{"compound": "orthorhombic gallium germanide Ga8Ge (011)", "space_group": "Fmmm", "system": "outermost layer Ga2Ge, subsurface 3 Ga", "method": "DFT (r2SCAN)", "vacuum work function [eV]": 4.34}
{"compound": "monoclinic Bi2P4O13", "space_group": "C2/c", "system": "Li interstitial", "method": "hybrid DFT (HSE06)", "(+/0) donor level above the valence band [eV]": 4.74, "(+/0) donor level below the conduction band [eV]": 1.59}